First-principles data

We ran r2SCAN+rVV10 on the (130) surface of In3AlCl6 in Cmc21 and found that its surface energy is 0.2 J/m².
When NbNiSi in Pnma is calculated with r2SCAN, the volume is 13 Å³ per atom.
We ran rev-vdW-DF2 on trigonal strontium digermanide and found that its energy of formation is -0.6 eV per atom.
We ran r2SCAN+U on Cs4FeO3 in P-1 and found that its largest atomic moment is 3.23 μB, its magnetisation is 0.00 T and its lead of parallel spins over the best other order is -2 meV per magnetic atom.
When the (210) surface of Zr5Ni4Al in P4/m (no spin) is calculated with r2SCAN, the work function is 3.7 eV.
When HoPdGa in Pnma is calculated with r2SCAN, the Fermi velocity is 4.79 10⁵ m/s.
When the (111) surface of Sc3HfSi8 in Pmm2 is calculated with r2SCAN, the surface energy is 1.4 J/m².
We ran HSE06 on CdSnGeSbP in P1 (remark: without spin-orbit coupling) and found that its calculated band gap is 0.1 eV.
We ran r2SCAN on Mg2IrSn in P63/mmc and found that its width of the hyperbolic range of photon energy is 0.01 eV, its chroma C* is 8, its lightness L* is 75, its redness a* is 1, its yellowness b* is 8 and its least plasma energy over polarisations is 2.43 eV.
When BaZnSn in P63/mmc is calculated with r2SCAN, the shear modulus is 29 GPa and the Young's modulus is 70 GPa.
When the (101) surface of lithium cyanamide in I4/mmm is calculated with r2SCAN, the surface energy is 0.4 J/m².
We ran r2SCAN+rVV10 on Nb3C2 in C2/m and found that its bulk modulus is 237 GPa.
When NiTaO4 in P2/c is calculated with r2SCAN (remark: the magnetic order is undecided), the largest atomic moment is 0.89 μB, the magnetisation is 0.19 T and the lead of parallel spins over the best other order is 0.0 meV per magnetic atom.
When Na4IrO4 in I4/m (temperature: 300) is calculated with HSE06 (remark: without scattering by spins), the lattice thermal conductivity in its best direction at 300 K by the Boltzmann equation in HSE06 is 4.25 W/(m K), the mean lattice thermal conductivity with one isotope of each element at 300 K by the Boltzmann equation in HSE06 is 4.08 W/(m K), the lattice thermal conductivity along a at 300 K by the Boltzmann equation in HSE06 is 4.25 W/(m K), the lattice thermal conductivity along b at 300 K by the Boltzmann equation in HSE06 is 4.25 W/(m K) and the lattice thermal conductivity along c at 300 K by the Boltzmann equation in HSE06 is 3.71 W/(m K).
We ran AMSET without the carriers' screening of phonons (r2SCAN's bands fitted to HSE06's, with spin-orbit coupling) on Sr4SeS3 in C2/m and found that its share of polar phonons in the pure crystal's scattering of holes at 600 K is 98 %, its ratio of the best axis's peak power factor with holes at 600 K by AMSET to the worst axis's at that doping is 1.9, its peak power factor with holes at 600 K by AMSET along the best axis is 4.1 μW/(cm K²), its conductivity with 10¹⁹ holes per cm³ at 600 K by AMSET is 6 S/cm and its mobility with 10¹⁹ holes per cm³ at 600 K by AMSET is 3 cm²/(V s).
When AgCuCdSiSe4 in I-4 is calculated with strained cells' levels (r2SCAN, without spin-orbit coupling), the electrons' deformation potential is 5.3 eV.